DFT results

crystal & symmetry & method & wavelength of the reflectance dip [nm] & dip reflectivity R$_{dip}$ [%] \\
\hline
Ti$_{10}$Si$_{3}$As$_{3}$ & P$\bar{6}$2m & r2SCAN & 610 & 49 \\
MgNbGe & P4/nmm & r2SCAN & 480 & 46 \\
SrCa$_{4}$Mg$_{5}$ & P4/mmm & r2SCAN & 400 & 54 \\
Mg$_{2}$Nb$_{2}$Ir$_{3}$ & R$\bar{3}$m & r2SCAN & 420 & 46 \\
Hg$_{2}$Tl$_{7}$ & P$\bar{3}$m1 & r2SCAN & 410 & 56 \\
CaSiB & P$\bar{6}$m2 & r2SCAN & 540 & 24 \\
Mg$_{5}$NiAg$_{6}$ & Immm & r2SCAN & 520 & 67 \\
ScNbCoRu & F$\bar{4}$3m & r2SCAN & 740 & 51 \\
AgPoF$_{6}$ & Fm$\bar{3}$m & r2SCAN & 460 & 0.0 \\
AgCuSe4 & P2/c & r2SCAN & 650 & 33 \\
NiRuSn$_{4}$ & I4/mcm & r2SCAN & 660 & 47 \\
RhPdZnGa & F$\bar{4}$3m & r2SCAN & 570 & 46 \\